Simulation summary

- C (Fd-3m), As on C's site next to Mg on C's site, charge 0, spin 1/2, about C3v symmetry, nucleus: C with 4 C at 1.53 to 1.54 Å, 6.1 Å from the atom with the most spin, mean of 3 alike: HSE06 hybrid DFT principal ¹³C hyperfine coupling constant of smallest magnitude 6.05 MHz, A(¹³C) principal value (second largest in magnitude) 6.13 MHz, ¹³C hyperfine principal value Azz (largest in magnitude) 8.34 MHz, core-polarization contribution to the ¹³C isotropic hyperfine coupling constant -0.61 MHz
- 4H-SiC (P63mc), Be on Si's site next to Ti on Si's site, 4H polytype, charge 0, spin 1, on the hexagonal site of Si and the quasi-cubic site of Si, about Cs symmetry, nucleus: C with 3 Si at 1.86 to 1.87 Å and 1 Be at 2.05 Å, with the most spin, mean of 2 alike: HSE06 hybrid DFT principal ¹³C hyperfine coupling constant of smallest magnitude 7.64 MHz, A(¹³C) principal value (second largest in magnitude) 10.8 MHz, ¹³C hyperfine principal value Azz (largest in magnitude) 69.1 MHz, core-polarization contribution to the ¹³C isotropic hyperfine coupling constant -24.4 MHz